[HSE06 hybrid DFT] ordered ZnS0.5Se0.5 (space group P-4m2): V/N = 21.5 Å3/atom
[HISS+SOC] CaPdGe (space group P63/mmc): density of states N(E) averaged over approximately E_F ± 0.2 eV = 0.378 states/eV per atom